{"formula": "an isolated pair of neutral Se and Y atoms", "case": "lowest electronic state found, relative to the separate atoms", "xc": "scalar-relativistic CCSD(T)", "remark": "not checked against measurements", "pair potential V(r) at r = 1.8 Å [eV]": 3.012, "pair potential V(r) at r = 2 Å [eV]": -1.986, "pair potential V(r) at r = 2.2 Å [eV]": -4.076}
{"formula": "germanium (Ge)", "case": "substitutional yttrium (Y(Ge)), q = -1, Y relaxed off-site, no electron–phonon scattering", "xc": "HSE06 (partly with r²SCAN force constants) + T-matrix and Boltzmann transport", "remark": "the same calculation in r2SCAN missed its lab check on dopants that give free carriers; from a small supercell, whose images affect the defect strongly; rough, as an atom is too loosely held to be harmonic", "kL (300 K, defect conc. 1e17 cm⁻³) [W/(m K)]": 65.9, "κL at room temperature with 1 × 10¹⁸ defects/cm³ [W/(m K)]": 62.5, "κph (T = 300 K, n_def = 1 × 10¹⁹ cm⁻³) [W/(m K)]": 49.0, "lattice heat conductivity for 1 × 10²⁰ defects per cubic centimetre at room temperature [W/(m K)]": 23.4}
{"formula": "gaseous GaH2(NHtBu)", "case": "name: (tert-butylamido)dihydridogallium", "xc": "CCSD(T)//ωB97X-D3(BJ)", "remark": "not checked against measurements; the ion is at best metastable", "adiabatic electron affinity Eea [eV]": -0.07, "negative-ion vertical detachment energy [eV]": 0.70}
{"formula": "uncovered (0001) face of cobalt", "case": "Cl atom (in Cl2MoO; bonded to Mo) of the adsorbed product of the step MoO2Cl2 → MoOCl2* + O*, adsorbate coverage of 1.19 per nm²", "xc": "r²SCAN on r²SCAN+rVV10 geometries", "remark": "the product may have lower forms", "ground-state partial charge on Cl from Bader analysis [e]": -0.51, "net Bader charge of the core-ionized chlorine atom, core-hole charge included [e]": 0.02, "adsorbate's uptake of Bader electrons in response to core ionisation (overstates the charge transfer)": 0.81}
{"formula": "oxygen vacancy near the a-HfO2/a-SiO2 interface", "case": "1.2 Å into the amorphous HfO2 from interface 1, total charge +1, reaction: H in the O vacancy → the vacancy + H on a nearby anion", "xc": "r²SCAN + harmonic transition-state theory", "remark": "one path at one site in one model; only H's modes are counted; no tunnelling; not checked against measurements", "kf,H/kf,D at 125 °C": 0.9, "kf,H/kf,D at 400 °C": 1.1}
{"formula": "TiN(111) covered by 2/3 ML O + 1/3 ML OH, both on the N sites that continue the bulk lattice", "case": "O atom (bonded to 3 Ti of the surface) of reacted O3 (split into O (on Ti) and O2 (on Ti)), adsorbate coverage of 1.08 per nm²", "xc": "r²SCAN+rVV10", "remark": "an idealized termination; other products may be lower", "minimum adsorbate–substrate bond length d(O–Ti) [Å]": 1.83, "distance from O to the farthest surface Ti atom bonded to it [Å]": 2.05, "height relative to the topmost heavy atom of the surface before adsorption [Å]": 0.0}
{"formula": "Ru", "sg": "P63/mmc", "case": "in biaxial tension in (10-10), equal strains in the plane, free along its normal", "xc": "DFT (r2SCAN)", "remark": "past the first instability in r2SCAN", "perpendicular strain ε⊥ at an in-plane biaxial strain of 6% [%]": -3.4, "perpendicular strain ε⊥ at an in-plane biaxial strain of 8% [%]": -4.4, "perpendicular strain ε⊥ at an in-plane biaxial strain of 10% [%]": -5.5, "perpendicular strain ε⊥ at an in-plane biaxial strain of 12% [%]": -6.7, "perpendicular strain ε⊥ at an in-plane biaxial strain of 13% [%]": -7.5, "perpendicular strain ε⊥ at an in-plane biaxial strain of 14% [%]": -8.4}
{"formula": "Si dangling bond (backed by two N and one O) with Sb in place of the Si near the interface of SiO2 on Si3N4", "case": "d_int = 0.7 Å (in a-Si3N4, from interface #2)", "xc": "TASK", "remark": "one site in one model; the same calculation in HSE06 missed its lab check", "Et − Ev (0/-1), a-Si3N4 [eV]": 2.48, "Et − Ev (-1/-2), a-Si3N4 [eV]": 3.17}
{"formula": "Cl-atom loss on electron ionization of gaseous InCl3 (products: InCl2⁺ + Cl + 2 e⁻)", "xc": "r²SCAN-D4//ωB97X-D3(BJ)", "remark": "not checked against measurements", "thermodynamic threshold energy at 0 K [eV]": 11.84}
{"formula": "gas-phase reaction SnH3(OiPr) → SnH3(OH) + propene", "xc": "CCSD(T)//PBE0-D3(BJ)", "remark": "not checked against measurements", "reaction enthalpy at 298 K [kJ/mol]": 57.5}
{"formula": "IGZO (InGaZnO4)", "sg": "P2/m", "case": "vanadium dopant on a gallium site, ordered cation distribution, stable (not metastable) configuration for each charge state", "xc": "hybrid DFT (HSE06)", "remark": "not checked against measurements", "lowest principal value of the elastic dipole tensor for q = +2, EF = E_VBM (positive = expansive) [eV]": -0.6, "intermediate principal value of the elastic dipole tensor (positive = expansive) for charge state +2, Fermi level at the VBM [eV]": 3.3, "largest elastic dipole eigenvalue at charge +2, Fermi energy at the valence-band maximum (positive if the lattice expands) [eV]": 11.2}
{"formula": "fluorinated monoclinic ZrO2(-111), with 18.0 F per nm²", "case": "etch step *ZrF4 + HCl(g) → *ZrF4-Cl + H (on 1 O) (HCl splitting its H-Cl bond), at a site with one Zr that starts bonded to O at 1.97, O at 1.99, O at 2.24, F at 2.02, F at 2.07, F at 2.16 and F at 2.36 Å, 1.33 nm² cell", "xc": "r²SCAN+rVV10", "remark": "not checked against measurements; the surface is metastable, as it has a lower form", "adsorption energy ΔE_ads of the unreacted species (more negative = more strongly bound) [eV]": -0.39}
{"formula": "EtI adsorbed on amorphous SiO2 with 4.1 Si-CH3 per nm²", "case": "coverage 0.69 per nm², intact", "xc": "r²SCAN+rVV10", "remark": "one small patch, and a learned potential made the glass", "adsorbate net charge from Bader analysis [e]": 0.04, "vacuum-level change caused by the adsorbate [eV]": 0.09}
{"formula": "Ga2O3 with an amorphous structure", "case": "O atom (bonded to 3 Ga; 3.29 Å from the defect) at interstitial H (charge -1; as a hydroxyl; nearest metals Ga at 2.6 Å, Ga at 2.6 Å, Ga at 2.8 Å, Ga at 2.9 Å and Ga at 3.1 Å)", "xc": "HSE06 on r²SCAN geometries", "remark": "such values missed their lab check; a learned potential made the glass; metals trap two of the electrons, and in HSE06 such forms are almost never as stable as charge +1; includes a lasting rearrangement of the glass", "¹⁷O quadrupolar coupling constant C_Q [MHz]": 6.70}
{"formula": "the reaction Mo((CH3)3CN)2Cl2(g) → Mo(s) + 2 CH3C(CH2)CH3(g) + Cl2(g) + H2(g) + N2(g)", "xc": "CCSD(T) with measured sublimation enthalpies", "reaction enthalpy at 298 K [eV]": 3.42}
{"formula": "fcc Ir(100) with a Cl coverage of 4.2 atoms/nm², randomly deposited and annealed", "case": "configurational average (2 samples), supercell area A = 118 Å²", "xc": "DFT (r2SCAN)", "remark": "not checked against measurements", "share of surface-reflected electrons that conserve k∥": 0.49, "electron interband reflection coefficient": 0.39}
{"formula": "4H-SiC (space group P6₃mc) with 0.781% of the C atoms replaced by As (3.8×10²⁰ cm⁻³)", "case": "periodically repeated neutral dopants, h site coordinated by 4 Si, r2SCAN lattice constants of the pristine host, site symmetry 3m, no SOC", "xc": "TASK on r²SCAN geometries", "remark": "the same calculation in HSE06 missed its lab check; another form is close in energy, and other methods may prefer it", "calculated ΔEg (undoped host, same electron density, jellium background) [eV]": -0.010, "optical effective mass for the same electron doping modelled by a uniform neutralising background instead of dopants [mₑ]": 0.390, "unscreened ħω_p (undoped host, same electron count, jellium background) [eV]": 1.16}
{"formula": "aqueous etch step in which H2O cleaves the Si-Si bond of SiH(GeH3)(SiH3)-SiH3 (cluster model of SiGe)", "case": "+3 explicit H2O, pure H2O, direct, no adduct", "xc": "ωB97M-V/SMD//B3LYP-D4", "remark": "this method missed its lab check", "gas-phase electronic term ΔE‡_gas of the Gibbs energy of activation at 25 °C [kJ/mol]": 164.5, "solvation contribution to the Gibbs free energy of activation (implicit solvent, 25 °C) [kJ/mol]": -58.7, "ΔZPE term of the free-energy barrier ΔG‡ at 25 °C [kJ/mol]": -8.3, "thermal enthalpy contribution to ΔG‡ at 25 °C [kJ/mol]": -1.4, "−TΔS‡ at 25 °C [kJ/mol]": 47.0}
{"formula": "t-HfO2:Be (P42/nmc) with 6.25% Be on the cation sublattice and 3.12% charge-compensating V_O on the O sublattice", "case": "σ = 0, single SQS configuration, Hf30Be2O62", "xc": "DFT (LDA)", "remark": "not checked against measurements; the tetragonal cell is distorted, and is tetragonal only on average", "one third of the trace of the optical dielectric tensor": 5.00}
{"formula": "amorphous TiO2 surface with an OH density of 4.1 nm⁻²", "case": "reaction [C2H3O2]* + Hf(NMe2)4 → NMe2* + [C2H3O2]Hf(NMe2)3* (Hf(NMe2)4 = tetrakis(dimethylamido)hafnium) at a full inhibitor layer of acetic acid (bound by AcOH + OH* → C2H3O2* + H2O; 4.1 per nm²), 1.46 nm² supercell, gas pressure 10 Pa", "xc": "transition-state theory on HSE06-D3(BJ)//r²SCAN+rVV10", "remark": "not checked against measurements; a higher saddle may lie on the way; an unconfirmed saddle; in the adsorbed product the ligand only bridges to the surface; one patch of a glass that a learned potential made; the product can fall back, so it assumes a further step that takes 1 s; with estimated vibrations", "log10(r_net / s⁻¹) per site at 150 °C, competing reactions neglected": -10.4, "log10(r_net / s⁻¹) per site at 250 °C, competing reactions neglected": -11.9, "log10(r_net / s⁻¹) per site at 350 °C, competing reactions neglected": -12.9}
{"formula": "an isolated pair of neutral S and Xe atoms", "case": "lowest electronic state found, classical scattering by the repulsive part of the potential, Xe striking S at rest, by laboratory energy", "xc": "scalar-relativistic r²SCAN", "remark": "not checked against measurements", "cross-section for nuclear stopping at an energy of 510 eV [eV Å²]": 762, "cross-section for nuclear stopping at an energy of 1529 eV [eV Å²]": 1350, "cross-section for nuclear stopping at an energy of 5095 eV [eV Å²]": 2210, "cross-section for nuclear stopping at an energy of 15286 eV [eV Å²]": 3160}
{"formula": "the gas-phase dissociation PHF2 → PHF + F", "xc": "r²SCAN-D4//ωB97X-D3(BJ)", "remark": "not checked against measurements", "BDE(0 K) [eV]": 5.09}
{"formula": "tungsten (W)", "sg": "Im-3m", "case": "S bound to a monovacancy, vacancies in thermal equilibrium, S2 partial pressure of 1 bar, neglecting compound formation", "xc": "r²SCAN+rVV10 on rescaled r²SCAN geometries", "remark": "not checked against measurements", "log₁₀ solubility of S (S/host atomic ratio) at 100 °C": -29.3, "log₁₀ solubility of S (S/host atomic ratio) at 400 °C": -17.8, "log₁₀ solubility of S (S/host atomic ratio) at 800 °C": -12.4}
{"formula": "clean Si(100)-p(2×2) surface with buckled dimers", "case": "etch step XeF2(g) → 2 F (each on 1 Si) + Xe (near the surface, with no covalent bond to it) (XeF2 breaking its Xe-F bond), periodic slab with a lateral area of 1.18 nm²", "xc": "r²SCAN+rVV10", "ΔE_ZPE for forming the product from the separated reactants [eV]": 0.04}
{"formula": "second transition state in the aqueous cleavage of the Si-O bond of Si(OH)3-OSiH3 (a cluster model of SiO2) by acid hydrolysis with H3O⁺", "case": "no further explicit waters, etchant at 1 mol/L, associative path; at this point: Si-O breaks", "xc": "B3LYP-D4/C-PCM", "r(Si–O_leaving) [Å]": 3.027, "magnitude of the imaginary frequency ν‡ [cm⁻¹]": 106}
{"formula": "amorphous In-Ga-Zn-O (In:Ga:Zn = 3:2:1)", "case": "O atom (bonded to 3 In at 2.05 to 2.20 Å), defect-free quenched configuration #1", "xc": "r²SCAN with semicore states", "remark": "such values missed their lab check; a learned potential made the glass", "¹⁷O quadrupolar coupling constant C_Q [MHz]": 3.95}
{"formula": "bismuth diffusion in bulk face-centered cubic copper", "xc": "DFT (r2SCAN)", "remark": "this method missed its lab check", "migration energy of the Bi–vacancy pair on Cu sites [eV]": 0.91}
{"formula": "an O vacancy holding one H in amorphous Ga-Zn oxide (Ga:Zn = 1:5)", "case": "Fermi level at the conduction band minimum, against ½O2 and ½H2", "xc": "DFT (r2SCAN)", "remark": "a learned potential made the glass; not checked against measurements; some of its traps are shallow in r2SCAN, and may ionise in a larger cell", "formation energy standard deviation among defect sites, charge -1 [eV]": 0.29}
{"formula": "indium gallium oxide (amorphous, 1 In per 1 Ga)", "case": "In atom (neighbours O at 2.12, 2.17, 2.18, 2.22 and 2.58 Å; nearest metal Ga at 3.30 Å; 1.95 Å from the defect) with the most spin in its sphere at an O vacancy (charge +1; the missing O was bonded to 2 In and 1 Ga; nearest metals In at 1.9 Å, In at 2.0 Å, Ga at 2.3 Å, Ga at 3.6 Å and Ga at 3.6 Å)", "xc": "HSE06 on r²SCAN geometries", "remark": "not checked against measurements; a learned potential made the glass; this method's Ga and In couplings were 30 to 70% too small in two measured radicals; the isotropic part lacks core polarization; this form is never the stable one in HSE06", "isotropic ¹¹⁵In HFCC [MHz]": 3736, "¹¹⁵In hyperfine coupling tensor principal component (smallest in magnitude) [MHz]": 3665, "A_mid(¹¹⁵In) (hyperfine principal value of intermediate magnitude) [MHz]": 3668, "principal value of A(¹¹⁵In) with the largest magnitude [MHz]": 3874}
{"formula": "pristine α-Al2O3(0001)", "case": "reaction AlCl3(NH3)* + NH3(g) → AlCl3(NH3)2* at a top Al atom (originally bonded to 3 O), lateral cell area of 1.37 nm²", "xc": "HSE06-D3(BJ)//r²SCAN+rVV10", "remark": "not checked against measurements; a state may be metastable", "reaction energy for uptake of the ligand [eV]": -1.29}
{"formula": "Ru(EtCp)2 adsorbed on β-Si3N4(0001) with 6.0 OH and 6.0 NH per nm²", "case": "adsorbed without dissociation, 0.67/nm²", "xc": "r²SCAN+rVV10", "remark": "the surface is metastable, as it has a lower form", "adsorbate net charge from Bader analysis [e]": 0.07, "vacuum-level change caused by the adsorbate [eV]": -0.67}
{"formula": "AlN(10-10) with Al-NH2 and N-H surface groups, one on each top Al and N atom", "case": "reaction N-AlCl2* + N2H4 → N-AlCl(NHNH2)* + HCl (co-reactant's ligand exchange; following N-H* + AlCl3 → N-AlCl2* + HCl; the grafted Al is bonded to one N and two NH2 of the surface), 0.93 nm² slab cell", "xc": "transition-state theory on r²SCAN+rVV10", "remark": "this method missed its lab check on barriers; a higher saddle may lie on the way; the products lie above the transition state", "lg(k/s⁻¹), adsorbed state → TS, at 300 °C": 3.8, "lg(k/s⁻¹), adsorbed state → TS, at 400 °C": 4.9}